Calculated properties

NaOH in Cmcm; r2SCAN; mass density 2.34 g/cc; E_coh per atom 3.52 eV atom⁻¹ [measured: density = 2.03 g/cm³, cohesive energy = 3.4539 eV per atom (298 K)]
BeAlB in F-43m; r2SCAN+rVV10; mass density 2.57 g/cc; E_hull (compound itself excluded from the hull) -31 meV atom⁻¹; E_coh per atom 4.73 eV atom⁻¹
MnP₂O₅F₂ in C2; r2SCAN+U; mass density 2.45 g/cc; E_hull (compound itself excluded from the hull) -2 meV atom⁻¹
Rb3Mo7S14Cl3 in P1; r2SCAN+rVV10; mass density 4.14 g/cc; E_hull (compound itself excluded from the hull) 46 meV atom⁻¹
TiO2-II in Pbcn; r2SCAN; mass density 4.33 g/cc; E_hull (compound itself excluded from the hull) 8 meV atom⁻¹; E_coh per atom 6.77 eV atom⁻¹ [measured: density = 4350 kg/m³, or 4.35 g/cm³ (α-PbO2 type, theoretical density from unit cell); TiO2 (phase not stated): cohesive energy = 436 kcal/mol (298 K)]
BaNi₂TeO₆ in P312; r2SCAN+U; mass density 5.42 g/cc
RbCdBr₃ in P6₃/mmc; r2SCAN+rVV10; mass density 4.47 g/cc; E_hull (compound itself excluded from the hull) 32 meV atom⁻¹; E_coh per atom 2.75 eV atom⁻¹ [measured: RbCdBr3 (NH4CdCl3 type, Pnma): density = 4.68 g/cm³]
CHP in I4mm; r2SCAN+D4; mass density 1.24 g/cc; E_hull (compound itself excluded from the hull) 938 meV atom⁻¹